Computed values

crystal & symmetry & case & theory & remark & result \\
\hline
bare p(2×2) reconstruction of Ge(100), dimers buckled & - & reaction WF6 → WF5* + F* (dissociative adsorption), lateral cell area of 1.28 nm² & rev-vdW-DF2//r2SCAN+rVV10 & r2SCAN+rVV10 missed its lab check on barriers; a lower path may exist; the saddle covers only part of the step & activation barrier (from the adsorbed state) 0.18 eV; transition-state energy (relative to the separated reactants) -0.18 eV; reverse barrier (from the adsorbed state) 0.19 eV; overall barrier (largest rise from any state to a later one) 0.18 eV \\
InAlP$_{2}$ in space group P-4m2 doped to 6.8×10²⁰ cm⁻³ with Ge on the P sublattice (3.12% of sites) & - & chemically ordered alloy, periodic neutral impurities, r2SCAN lattice of the undoped host, spin-orbit coupling neglected & TASK on r2SCAN geometries & not checked against measurements; the valence band edge is ill-defined & computed mean energy of the minority-spin Ge p level in the gap (above the valence band edge) 0.56 eV; computed bottom of the minority-spin Ge p level in the gap (above the valence band edge) 0.51 eV; computed top of the minority-spin Ge p level in the gap (above the valence band edge) 0.72 eV; filling of the minority-spin Ge p level in the gap 0.0 %; share on Ge of the minority-spin Ge p level in the gap 28 % \\
zinc-blende InP & F-43m & interstitial Na, charge +1, no free-carrier scattering, 1e20 defects/cm³ & r2SCAN + T-matrix and Boltzmann transport & this method missed its lab check on dopants that give free carriers; the defect's scattering is probably a little low & lattice thermal conductivity at 300 K (free paths limited by boundaries to 20 nm) 3.70 W/(m K); lattice thermal conductivity at 300 K (free paths limited by boundaries to 100 nm) 8.58 W/(m K); lattice thermal conductivity at 300 K (free paths limited by boundaries to 1000 nm) 19.6 W/(m K) \\
zinc-blende GaAs & F-43m & Te on As's site next to a vacancy of As, net spin 1 μB at charge +1 and 0 μB at charge 0 & DD-r2SCAN & one charge is never the lowest (negative U); one vibration describes it poorly; such values missed their lab check & effective phonon energy (charge +1, along the +1/0 configuration coordinate) 9 meV; Huang Rhys factor (charge 0, from the geometry of charge +1) 42; effective phonon energy (charge 0, along the +1/0 configuration coordinate) 12 meV; emission width at 0 K (electron capture at charge +1) 0.08 eV \\
4H-SiC & P6$_{3}$mc & F–Sc defect pair (F$_\text{C}$–Sc$_\text{Si}$), polytype 4H, total charge Q = +1, local symmetry Cs & HSE06 at r2SCAN's lattice & - & mean distance from F to 2 Si neighbours (for the defect's F) 1.883 Å \\
amorphous indium gallium zinc oxide with an atomic ratio of In:Ga:Zn = 1:2:1 & - & O atom (bonded to 3 Ga; 3.79 Å from the defect) at interstitial H (charge -1; as a hydroxyl; nearest metals Zn at 2.3 Å, Zn at 2.4 Å, Ga at 2.6 Å, Zn at 2.8 Å and Ga at 3.1 Å) & HSE06 on r2SCAN geometries & such values missed their lab check; a learned potential made the glass; metals trap two of the electrons, and in HSE06 such forms are almost never as stable as charge +1 & quadrupole coupling C_Q of ¹⁷O 4.56 MHz \\
amorphous Al$_{2}$O$_{3}$ slab with an areal density of 7.2 OH per nm² & - & etch step *Al + *OH + HCl(g) + H2O(g) → *Al-Cl + H2O(g) + H2O(g) (HCl turning OH into H2O, with H2O as the proton's relay), A = 1.11 nm² per surface cell & ωB97M-V//r2SCAN+rVV10 & not checked against measurements; a barrierless path may exist; a higher saddle may lie on the way; one patch of a glass that a learned potential made; other bonds change too; the saddle covers only a later part of the step; the saddle may be that of another motion; the surface is metastable, as it has a lower form & activation barrier (from the adsorbed state) 0.11 eV \\
dissociation of adsorbed SiF₂I₂ into adsorbed SiFI₂ and F on Mo/Si-terminated tetragonal MoSi₂(110) & - & - & harmonic transition-state theory on optB88-vdW//rev-vdW-DF2 & the same calculation in rev-vdW-DF2 missed its lab check on barriers; the barrier may be too low, as DFT didn't follow the whole path & log10 of the forward rate constant in s⁻¹ (200 °C) 4.2; log10 of the forward rate constant in s⁻¹ (300 °C) 5.7; log10 of the forward rate constant in s⁻¹ (400 °C) 6.7; log10 of the backward rate constant in s⁻¹ (300 °C, per site at unit coverages) 2.5; log10 of the reaction probability per collision from the gas (300 °C) 0.0 \\
diamond(111), with one H on each top C atom, after adsorbing 2.3 HF per nm² & - & A = 0.88 nm² per surface cell & r2SCAN+rVV10 & a rebuilt layer, which a real surface needn't reach & mean Bader charge (added F bonded to 1 C) -0.66 e; mean F-C bond length (added F bonded to 1 C) 1.497 Å \\
pristine TiN(100) & - & Si atom (in SiH3; bonded to 3 H, and to 2 Ti of the surface) of the adsorbed product of the step SiH3(NiPr2) → SiH3* + NiPr2*, 0.86 nm⁻² coverage & RPBE ΔSCF on r2SCAN+rVV10 geometries & its lab check passed, but had no case like this; the product may have lower forms & core-level Si 2p3/2 binding energy (from the Fermi level, calibrated to one measured line) 99.85 eV \\
N-decorated O vacancy near the interface of amorphous Al$_{2}$O$_{3}$ on amorphous InGaZnO$_{4}$ & - & 1.4 Å into the a-Al$_{2}$O$_{3}$ from interface 2 & HISS & one site in one model; shallow levels aren't counted; the passivant doesn't stay bonded at the defect; includes a wider rearrangement of the stack; a more oxidized form may be more stable; a charge that is stable in HSE06 wasn't tried in r2SCAN & stable charge with the Fermi level at the VBM of amorphous InGaZnO4 5 e \\
the aqueous cleavage of the Si-O bond of Si(CH3)(OH)2-OH (a cluster model of a low-k organosilicate) by water & - & 3 further explicit waters, in pure water, an alternative to the lowest path found, associative path & ωB97M-V/C-PCM//B3LYP-D4 & this method missed its lab check & Gibbs energy barrier at 25 °C (largest rise from the reactants or any minimum reached first) 122.2 kJ/mol \\